| Crystal | Symmetry | Case | Theory | Remark | Result |
|---|---|---|---|---|---|
| orthorhombic Si₂GeO₆ | C222, No. 21 | - | DFT-PBE | - | calculated VBM–CBM gap 4.67 eV |
| BiSc₃Se₂S₄ | - | isolated sheet | PBE+SOC | doubtful | electron affinity 5.12 eV |
| trigonal Na₂PdC₂ | P3̄m1, No. 164 | neutral Naᵢ, 30-atom cell, from the pure elements | MACE-MPA-0 (machine-learned potential) | - | formation enthalpy 0.08 eV |
| NbW3SSe7 | P3m1 | neutral W-on-Se antisite (site 7 of 7), 36-atom cell, from the pure elements | PET-MAD-S 1.6 (machine-learned potential) | doubtful: it includes the strain energy of another functional's geometry | formation enthalpy 4.74 eV |
| gray tin (elemental tin) | - | (111)-oriented surface, 15.1 Å film, hydrogen-capped | PBEsol+D3 | doubtful | WF 4.36 eV |
| L10 CoPt | - | (101)-oriented surface, 6.5 Å film | DFT-PBE | - | surface energy σ 1.68 J/m^2 |
| rhombohedral zinc germanium dinitride (ZnGeN₂) | R3m, No. 160 | neutral Nᵢ, 28-atom cell | DFT-PBEsol | doubtful: the moment doesn't fit the electron count, so bands are partly filled on this k-mesh | net spin magnetization integrated over the cell 0.557 Bohr magnetons; largest single-site spin moment (m_max) 0.109 Bohr magnetons |
| InAl2AsSb2 | Cm | - | DFT-PBE | without LO-TO splitting | ω_max(Γ) 326 cm⁻¹ |
| Ge2BiSbTe5 | Cm | (010) surface, 6.1 Å film | PET-MAD-S 1.6 (machine-learned potential) | - | surface energy σ 0.08 J/m^2 |
| orthorhombic bismuth selenide chloride (BiSeCl) | Pnma, No. 62 | - | DFT-PBEsol | - | mean atomic volume 31.3 A^3/atom |
| zirconium (Zr) | - | (101̄1)-cut slab, about 10 Å thick | RPBE+SOC | - | N(E) within ~0.2 eV of EF 1.513 states/eV per atom |
| tetragonal Hf₈N₅ | P4̄m2, No. 115 | neutral Oᵢ, 26-atom cell, Hf-rich | DFT-r2SCAN | doubtful | formation enthalpy -4.87 eV |